Simulation summary

| crystal | case | functional | remark | result |
|---|---|---|---|---|
| Y-doped InGaZnO4 (R3m, 25% of In sites substituted, 3.1×10²¹ cm⁻³) | crystal with Ga and Zn in separate layers, periodic array of neutral dopants, at the undoped r2SCAN lattice, no spin-orbit coupling | LAK on r2SCAN geometries | not checked against measurements | ΔEV on doping (host-core aligned) -0.024 eV; spectral weight PKm(k) of the valence band edge state 99 %; Y contribution to the valence band maximum 0.2 %; energy shift of the bottom of the conduction band on doping, with the cores of the host atoms lined up 0.295 eV; Bloch spectral weight of the CB edge 91 %; Y character at the bottom of the conduction band 1.9 % |
| GaMe3 adsorbed on amorphous InGaZnO4 with 6.9 OH per nm² | coverage 0.86 per nm², reacted: split into GaC2H6 (on O) and CH3 (on Ga), 1 Ga-C bond opened | r2SCAN+rVV10 | not checked against measurements; one small patch, and a learned potential made the glass; the surface is metastable, as it has a lower form; other products may be lower | ΔE_ads, reactive, from the gas phase (exothermic < 0) -1.98 eV |